- cubic NbAlMg4O8 (F-43m), neutral missing niobium atom, 56 atoms/cell: r2SCAN mean outward NN displacement Δr around the defect 0.304 Å, maximum displacement of a host atom from its unrelaxed position 0.304 Å
- TaFe4In (F-43m), neutral Fe-on-Ta antisite, 24-atom cell: PBEsol mean outward NN displacement Δr around the defect -0.015 Å, maximum displacement of a host atom from its unrelaxed position 0.087 Å
- monoclinic La4GePTe2 (P2/m), neutral antisite tellurium on the germanium sublattice, 32 atoms/cell: r2SCAN mean outward NN displacement Δr around the defect 0.144 Å, maximum displacement of a host atom from its unrelaxed position 0.149 Å
- tetragonal Co6MoTi (P4/mmm), neutral missing titanium atom, 32 atoms/cell: PBEsol mean outward NN displacement Δr around the defect -0.064 Å, maximum displacement of a host atom from its unrelaxed position 0.105 Å
- rhombohedral Hg3CdSe2Te2 (R3m), neutral missing mercury atom (next to 4 Se), 32 atoms/cell: r2SCAN mean outward NN displacement Δr around the defect -0.163 Å, maximum displacement of a host atom from its unrelaxed position 0.221 Å
- orthorhombic ZnAuRbS2 (Cmme), neutral antisite zinc on the gold sublattice, 30 atoms/cell: r2SCAN mean outward NN displacement Δr around the defect 0.146 Å, maximum displacement of a host atom from its unrelaxed position 0.259 Å
- monoclinic Hg5CdSe2Te4 (Cm), neutral missing selenium atom (next to 4 Hg), 36 atoms/cell: PBEsol mean outward NN displacement Δr around the defect -0.103 Å, maximum displacement of a host atom from its unrelaxed position 2.201 Å
- hexagonal PtRh3 (P63/mmc), neutral missing rhodium atom, 24 atoms/cell: r2SCAN mean outward NN displacement Δr around the defect -0.044 Å, maximum displacement of a host atom from its unrelaxed position 0.054 Å
- monoclinic Al3CuAg4 (P2/m), neutral missing silver atom (next to 4 Ag, 4 Al and 4 Cu), 32 atoms/cell: r2SCAN mean outward NN displacement Δr around the defect -0.059 Å, maximum displacement of a host atom from its unrelaxed position 0.250 Å
- monoclinic PtNbS3Se (Pm), neutral missing sulfur atom (site 1 of 3), 24 atoms/cell: r²SCAN+D3(BJ) mean outward NN displacement Δr around the defect -0.042 Å, maximum displacement of a host atom from its unrelaxed position 0.231 Å
- Ca2PtAuN (P4/mmm), neutral Pt vacancy, 30-atom cell: r2SCAN mean outward NN displacement Δr around the defect -0.007 Å, maximum displacement of a host atom from its unrelaxed position 0.102 Å
- orthorhombic Al3Ga2As4Sb (Imm2), neutral missing aluminum atom (site 1 of 3), 30 atoms/cell: r2SCAN mean outward NN displacement Δr around the defect -0.073 Å, maximum displacement of a host atom from its unrelaxed position 0.127 Å
- Ba2SrAg6 (P-31m), neutral Ba vacancy, 27-atom cell: r2SCAN mean outward NN displacement Δr around the defect -0.077 Å, maximum displacement of a host atom from its unrelaxed position 0.135 Å
- tetragonal Rh2PdS4 (I41/amd), neutral antisite rhodium on the sulfur sublattice, 28 atoms/cell: r2SCAN mean outward NN displacement Δr around the defect 0.121 Å, maximum displacement of a host atom from its unrelaxed position 0.290 Å
- Pd4Ga3Ge (R3), neutral Ge vacancy, 32-atom cell: r2SCAN mean outward NN displacement Δr around the defect -0.040 Å, maximum displacement of a host atom from its unrelaxed position 0.147 Å
- Bi3SbSTe5 (Cm), neutral Te vacancy (site 5 of 5), 30-atom cell: rVV10 mean outward NN displacement Δr around the defect -0.141 Å, maximum displacement of a host atom from its unrelaxed position 0.365 Å
- Sr2MgIr3Sb4 (P-4m2), neutral Sb-on-Ir antisite (4-fold site), 30-atom cell: r2SCAN mean outward NN displacement Δr around the defect 0.313 Å, maximum displacement of a host atom from its unrelaxed position 0.333 Å
- Fe4Ir2GaGe (P-4m2), neutral Fe vacancy (site 1 of 3), 32-atom cell: PBEsol mean outward NN displacement Δr around the defect 0.012 Å, maximum displacement of a host atom from its unrelaxed position 0.066 Å
- rhombohedral Zn2ScSbO6 (R3), neutral missing antimony atom, 40 atoms/cell: r2SCAN mean outward NN displacement Δr around the defect 0.186 Å, maximum displacement of a host atom from its unrelaxed position 0.321 Å
- tetragonal Al4Mo11Nb (I-42m), neutral antisite niobium on the aluminum sublattice, 32 atoms/cell: r2SCAN mean outward NN displacement Δr around the defect 0.029 Å, maximum displacement of a host atom from its unrelaxed position 0.039 Å
- tetragonal KRbBrI (P4/mmm), neutral missing iodine atom, 32 atoms/cell: PBEsol mean outward NN displacement Δr around the defect -0.059 Å, maximum displacement of a host atom from its unrelaxed position 0.105 Å
- V6PtIn (Pm-3), neutral In vacancy, 32-atom cell: r2SCAN mean outward NN displacement Δr around the defect -0.124 Å, maximum displacement of a host atom from its unrelaxed position 0.124 Å
- CuSbSe (Pnma), neutral Sb-on-Se antisite, 24-atom cell: r2SCAN mean outward NN displacement Δr around the defect 0.105 Å, maximum displacement of a host atom from its unrelaxed position 0.161 Å
- Ba2Zn6Sn3 (P31m), neutral Zn vacancy (7-fold site), 33-atom cell: PBEsol mean outward NN displacement Δr around the defect -0.024 Å, maximum displacement of a host atom from its unrelaxed position 0.247 Å